{"compound": "ScPtNiGa", "space_group": "No. 187", "method": "MACE-MPA-0 (machine-learned potential)", "frequency of the lowest Γ-point optical mode (negative values denote imaginary frequencies) [1/cm]": 63.43}
{"compound": "Ti7Co6", "space_group": "No. 166", "method": "GGA-PBEsol", "frequency of the lowest Γ-point optical mode (negative values denote imaginary frequencies) [1/cm]": 91.16}
{"compound": "BiInF6", "space_group": "No. 148", "method": "GGA-PBEsol", "frequency of the lowest Γ-point optical mode (negative values denote imaginary frequencies) [1/cm]": 70.91}
{"compound": "Ba2SrAg", "space_group": "No. 62", "method": "MACE-MPA-0 (machine-learned potential)", "frequency of the lowest Γ-point optical mode (negative values denote imaginary frequencies) [1/cm]": 20.27}